Simulation summary

A nitrogen interstitial defect in LaIrO₃ [Pnma] was studied in DFT (r2SCAN), where its binding energy of one added N atom equals -3.12 eV, its volume that one added N atom takes up equals 11.3 Å³ and its change of the cell's net moment with one N atom added equals 1 μB.